DFT results

Task: estimate the r2SCAN+rVV10 result for TlCaBiCl6 (P-31c).
Answer: energy separation ΔE to the next valence band 0.16 eV

Q: What does r2SCAN+rVV10 give for Tl2ZrSeS2 (P21/m)?
A: The energy separation ΔE to the next valence band is 0.42 eV.

Task: estimate the r2SCAN+rVV10 result for Rb2Mg5As4 (Cmcm).
Answer: energy separation ΔE to the next valence band 0.00 eV

Task: estimate the DFT-r2SCAN result for LiDyO2 (Pnma).
Answer: energy separation ΔE to the next valence band 0.00 eV

Task: estimate the r2SCAN+rVV10 result for C10H9Cl4N3Pt (P21/m).
Answer: energy separation ΔE to the next valence band 0.38 eV

Task: estimate the r2SCAN+rVV10 result for CsZn5Cl11 (C2/m).
Answer: energy separation ΔE to the next valence band 0.02 eV

Q: What does r2SCAN+rVV10 give for C13H14N2 (P-1)?
A: The energy separation ΔE to the next valence band is 0.08 eV.

Q: What does DFT-r2SCAN give for Sr4ZrTi3O12 (Pmmm)?
A: The energy separation ΔE to the next valence band is 0.00 eV.

Q: What does r2SCAN+rVV10 give for C7H5ClN2O3 (P21/c)?
A: The energy separation ΔE to the next valence band is 0.00 eV.

Task: estimate the r2SCAN+rVV10 result for Na2ZnHf2Se6 (C2/m).
Answer: energy separation ΔE to the next valence band 0.00 eV

Q: What does DFT-r2SCAN give for HgSnTeO6 (P-31c)?
A: The energy separation ΔE to the next valence band is 0.00 eV.

Task: estimate the DFT-r2SCAN result for Al2CS (I-42d).
Answer: energy separation ΔE to the next valence band 0.00 eV